Simulation summary

wurtzite ZnO, Ni atom occupying a Zn lattice site (NiZn), charge 0, spin 1, about Cs symmetry, nucleus: Zn with 4 O at 1.97 to 1.98 Å, 3.28 Å from the atom with the most spin, mean of 2 alike / PBEsol on HSE06 geometries / zinc-67 nuclear quadrupole coupling constant (NQCC): 1.61 MHz / net unpaired spin inside the atomic Voronoi polyhedron: -0.001 electrons